DFT results

| Formula | Space group | System | Functional | Remark | Energy of substitution [eV] |
|---|---|---|---|---|---|
| UReB₄ | Cmmm, no. 65 | point defect Hf_U, 1/4 substitution | LDA+SOC | doubtful: it includes the strain energy of another functional's geometry | 0.01 |
| chalcopyrite zinc germanium arsenide | I-42d, no. 122 | point defect Se_Zn, 1/16 substitution | r²SCAN | - | 2.76 |
| LaZnNiGe₂ | I-4m2, no. 119 | point defect Mg_Zn, 1/5 substitution | r²SCAN | - | 0.08 |
| K5AuBi2 | R-3m | Cs substituting for K (next to 6 Bi and 8 K), 1 in 20 | GGA-PBEsol | - | -0.04 |
| tungstenite (tungsten disulfide) | P6₃/mmc, no. 194 | point defect C_S, 1/16 substitution | HSE06+D3(BJ) | - | 4.42 |
| AgCuZnSnSe4 | I-4 | Bi substituting for Sn, 1 in 4 | GGA-PBEsol | - | 0.86 |
| TiRh3 | Pm-3m | Al substituting for Ti, 1 in 8 | r²SCAN | - | 0.65 |
| CoPtNiAl | Cm, no. 8 | point defect Fe_Al, 1/9 substitution | r²SCAN | - | 0.37 |